DFT (PBE) gives RbNbTe₂ (P6₃/mmc, No. 194) a volume of 30 Å³ per atom. r2SCAN+rVV10 predicts that Tl₂CdTe₂ (R3̄m, No. 166) has a volume of 32 Å³ per atom. DFT (PBE) predicts that LaHgAsO (P4/nmm) has a volume of 21 Å³ per atom. r2SCAN+rVV10 predicts that Mg5S4Br2 (P3m1) (no spin) has a volume of 21 Å³ per atom.